{"compound": "TaN", "space_group": "Fm-3m", "system": "free-standing 1.91 nm thick (111) film, 15 atomic layers, both faces Ta-terminated", "method": "PBEsol on rescaled r²SCAN geometries", "remark": "not checked against measurements", "per-atom excess energy E_exc vs. bulk (0 K, extra atoms vs. Ta metal) [eV per atom]": 0.183, "excess energy normalised by nominal surface area (T = 0 K, extra atoms referred to tantalum metal) [J/m²]": 2.65}
{"compound": "Os₂Al₃", "space_group": "I4/mmm, no. 139", "system": "isolated [100] nanowire with a diameter of 0.75 nm, made, 10 atoms per unit cell, composition Al₆Os₄", "method": "PBEsol on rescaled r²SCAN geometries", "remark": "not checked against measurements", "energy ΔE above the bulk crystalline phase (T = 0 K) [eV per atom]": 1.184, "effective surface energy γ_eff at 0 K (excess energy per nominal area) [J/m²]": 2.60}
{"compound": "NbSi2", "space_group": "P6222", "system": "free-standing 0.58 nm diameter [10-10] nanowire, 15 atoms per repeat, as Nb5Si10", "method": "r2SCAN", "remark": "not checked against measurements; partly reconstructed from the ideal cut", "energy ΔE above the bulk crystalline phase (T = 0 K) [eV per atom]": 1.293, "effective surface energy γ_eff at 0 K (excess energy per nominal area) [J/m²]": 2.05}
{"compound": "Al₃Ir", "space_group": "P6₃/mmc, no. 194", "system": "freestanding 0.39 nm thick membrane with (0001) surface orientation, made, 3 atomic layers, Al termination on both faces, as-cut d12 = 1.32 Å to the mixed Al/Ir subsurface layer", "method": "RPBE on rescaled r²SCAN geometries", "remark": "not checked against measurements; run without spin, though it may be magnetic", "energy ΔE above the bulk crystalline phase (T = 0 K) [eV per atom]": 0.757, "effective surface energy γ_eff at 0 K (excess energy per nominal area) [J/m²]": 1.50}
{"compound": "zirconium trialuminide (Al₃Zr)", "space_group": "I4/mmm, no. 139", "system": "freestanding 0.44 nm thick membrane with (101) surface orientation, made, D0_23 structure, 9-layer slab, both surfaces Al-terminated, cut plane 0.49 Å above the next Al layer", "method": "PBEsol on rescaled r²SCAN geometries", "remark": "not checked against measurements; the relaxation wasn't fully converged", "per-atom excess energy E_exc vs. bulk (0 K, extra atoms vs. Al metal) [eV per atom]": 0.912, "excess energy normalised by nominal surface area (T = 0 K, extra atoms referred to aluminum metal) [J/m²]": 1.87}
{"compound": "Al₃Hf", "space_group": "I4/mmm, no. 139", "system": "isolated [110] nanowire with a diameter of 1.28 nm, made, D0₂₂ structure, 42 atoms per repeat, Al₃₁Hf₁₁", "method": "PBEsol on rescaled r²SCAN geometries", "remark": "not checked against measurements", "per-atom excess energy E_exc vs. bulk (0 K, extra atoms vs. Hf metal) [eV per atom]": 0.645, "excess energy normalised by nominal surface area (T = 0 K, extra atoms referred to hafnium metal) [J/m²]": 1.95}
{"compound": "molybdenum (Mo)", "space_group": "Im3̄m, no. 229", "system": "freestanding 4.91 nm thick membrane with (110) surface orientation, made, 22-atomic-layer-thick film", "method": "r2SCAN", "remark": "not checked against measurements", "energy ΔE above the bulk crystalline phase (T = 0 K) [eV per atom]": 0.122, "effective surface energy γ_eff at 0 K (excess energy per nominal area) [J/m²]": 3.05}
{"compound": "hafnium disilicide (HfSi₂)", "space_group": "Cmcm, no. 63", "system": "freestanding 0.47 nm thick membrane with (110) surface orientation, made, 8-atomic-layer slab with two Si-terminated surfaces, each cleaved 0.38 Å above the underlying Si layer", "method": "PBEsol on rescaled r²SCAN geometries", "remark": "not checked against measurements", "energy per atom relative to the bulk crystal at 0 K (excess atoms referenced to diamond-structure Si) [eV per atom]": 0.729, "surface energy per nominal area at 0 K (excess atoms referenced to diamond-cubic Si) [J/m²]": 1.73}
{"compound": "Ti", "space_group": "P63/mmc", "system": "free-standing 1.78 nm thick (10-10) film, 14 atomic layers, both faces Ti-terminated and cut 0.85 Å above the next layer", "method": "r2SCAN", "remark": "not checked against measurements; magnetic here, unlike the bulk, perhaps spuriously; the density wasn't fully converged", "energy ΔE above the bulk crystalline phase (T = 0 K) [eV per atom]": 0.259, "effective surface energy γ_eff at 0 K (excess energy per nominal area) [J/m²]": 2.13}
{"compound": "titanium disilicide (TiSi₂)", "space_group": "Cmcm, no. 63", "system": "freestanding 4.28 nm thick membrane with (010) surface orientation, made, 31 atomic layers, Si termination top and bottom, bulk-truncated d12(Si–Ti) = 1.99 Å", "method": "PBEsol on rescaled r²SCAN geometries", "remark": "not checked against measurements", "energy per atom relative to the bulk crystal at 0 K (excess atoms referenced to diamond-structure Si) [eV per atom]": 0.070, "surface energy per nominal area at 0 K (excess atoms referenced to diamond-cubic Si) [J/m²]": 1.72}
{"compound": "Pt2Al3", "space_group": "P-3m1", "system": "free-standing 0.44 nm diameter [0001] nanowire, 5 atoms per repeat, as Al3Pt2", "method": "PBEsol on rescaled r²SCAN geometries", "remark": "not checked against measurements", "energy ΔE above the bulk crystalline phase (T = 0 K) [eV per atom]": 1.625, "effective surface energy γ_eff at 0 K (excess energy per nominal area) [J/m²]": 1.81}
{"compound": "triniobium aluminide (Nb₃Al)", "space_group": "Pm3̄n, no. 223", "system": "isolated [110] nanowire with a diameter of 0.86 nm, made, 24 atoms per unit cell, composition Al₆Nb₁₈", "method": "PBEsol on rescaled r²SCAN geometries", "remark": "not checked against measurements", "energy ΔE above the bulk crystalline phase (T = 0 K) [eV per atom]": 1.237, "effective surface energy γ_eff at 0 K (excess energy per nominal area) [J/m²]": 2.45}
{"compound": "cobalt (Co)", "space_group": "Fm3̄m, no. 225", "system": "isolated [111] nanowire with a diameter of 0.83 nm, made, periodic cell containing 31 atoms", "method": "PBEsol", "remark": "not checked against measurements", "energy ΔE above the bulk crystalline phase (T = 0 K) [eV per atom]": 0.978, "effective surface energy γ_eff at 0 K (excess energy per nominal area) [J/m²]": 3.12}
{"compound": "Cu₂Al₃", "space_group": "P3̄m1, no. 164", "system": "isolated [21̄1̄0] nanowire with a diameter of 0.47 nm, made, 5 atoms per unit cell, composition Al₃Cu₂", "method": "RPBE on rescaled r²SCAN geometries", "remark": "not checked against measurements; run without spin, though it may be magnetic", "energy ΔE above the bulk crystalline phase (T = 0 K) [eV per atom]": 1.020, "effective surface energy γ_eff at 0 K (excess energy per nominal area) [J/m²]": 1.29}
{"compound": "Ta2Si", "space_group": "I4/mcm", "system": "free-standing 0.83 nm diameter [100] nanowire, 21 atoms per repeat, as Ta14Si7", "method": "RPBE on rescaled r²SCAN geometries", "remark": "not checked against measurements", "energy ΔE above the bulk crystalline phase (T = 0 K) [eV per atom]": 1.253, "effective surface energy γ_eff at 0 K (excess energy per nominal area) [J/m²]": 2.56}
{"compound": "platinum dialuminide (PtAl₂)", "space_group": "Fm3̄m, no. 225", "system": "freestanding 1.08 nm thick membrane with (100) surface orientation, made, 7-layer slab, Al-terminated on both sides", "method": "r2SCAN", "remark": "not checked against measurements", "per-atom excess energy E_exc vs. bulk (0 K, extra atoms vs. Al metal) [eV per atom]": 0.281, "excess energy normalised by nominal surface area (T = 0 K, extra atoms referred to aluminum metal) [J/m²]": 1.42}
{"compound": "PtAl", "space_group": "P2₁3, no. 198", "system": "freestanding 3.9 nm thick membrane with (100) surface orientation, made, 32 atomic planes, top and bottom Al/Pt-terminated and truncated 0.92 Å above the next Al/Pt plane", "method": "RPBE on rescaled r²SCAN geometries", "remark": "not checked against measurements", "energy ΔE above the bulk crystalline phase (T = 0 K) [eV per atom]": 0.058, "effective surface energy γ_eff at 0 K (excess energy per nominal area) [J/m²]": 1.22}
{"compound": "ditantalum nitride (Ta₂N)", "space_group": "P3̄m1, no. 164", "system": "isolated [21̄1̄0] nanowire with a diameter of 0.47 nm, made, 4 atoms per unit cell, composition Ta₂N₂", "method": "r2SCAN", "remark": "not checked against measurements; magnetic here, unlike the bulk, perhaps spuriously", "excess energy over the bulk crystal (0 K, surplus atoms referred to N2) [eV/atom]": 1.378, "excess energy per nominal surface area (0 K, surplus atoms referred to N2) [J/m²]": 1.94}